Task: estimate the r²SCAN result for an O atom (bonded to 1 In and 3 Ga; 2.99 Å from the defect) at an O vacancy (charge +2; the missing O was bonded to 1 In, 2 Ga and 1 Zn; nearest metals Ga at 2.2 Å, Ga at 2.2 Å, In at 2.3 Å, Zn at 2.7 Å and In at 3.3 Å) in amorphous form of InGaZnO4 (remark: not checked against measurements; a learned potential made the glass; without the cell's charged background, about 0.2 eV higher per unit of positive charge; with the core hole its sign may differ).
Answer: initial-state ΔBE(O 1s) vs. the O mean in the defect-free film 0.16 eV and initial-state ΔBE(O 1s) vs. the same atom without the defect 0.42 eV